| crystal | symmetry | method | result |
|---|---|---|---|
| Sr<sub>2</sub>Pt<sub>4</sub>AgSn<sub>3</sub> | P-4m2 | DFT-r2SCAN | closest Pt–Sn contact distance 2.61 Å; closest Pt–Ag contact distance 2.72 Å; closest Sr–Pt contact distance 3.45 Å |
| CaAgZn<sub>3</sub> | I4mm | DFT-r2SCAN | d<sub>NN</sub>(Zn–Zn) 2.53 Å; closest Ag–Zn contact distance 2.56 Å; closest Ca–Zn contact distance 3.22 Å |
| pentatungsten trisilicide | I4/mcm | DFT-r2SCAN | d<sub>NN</sub>(Si–Si) 2.47 Å; d<sub>NN</sub>(W–W) 2.47 Å; closest W–Si contact distance 2.53 Å |
| Y2Ru2CP2 | C2/m | DFT-r2SCAN | closest Ru–C contact distance 1.88 Å; closest Ru–P contact distance 2.32 Å; closest Y–C contact distance 2.62 Å |
| Rb<sub>6</sub>I<sub>3</sub>Br<sub>2</sub>Cl | C2/m | r2SCAN+rVV10 | closest Rb–Cl contact distance 3.34 Å; closest Rb–Br contact distance 3.43 Å; closest Rb–I contact distance 3.60 Å |
| WPt<sub>3</sub> | Pmmn | DFT-r2SCAN | d<sub>NN</sub>(Pt–Pt) 2.71 Å; closest W–Pt contact distance 2.73 Å |
| Y<sub>6</sub>ZnSb<sub>2</sub> | P-62m | r2SCAN+rVV10 | closest Y–Zn contact distance 2.92 Å; closest Y–Sb contact distance 3.17 Å |
| Ca<sub>2</sub>WN<sub>3</sub> | P-1 | DFT-r2SCAN | closest W–N contact distance 1.82 Å; closest Ca–N contact distance 2.35 Å |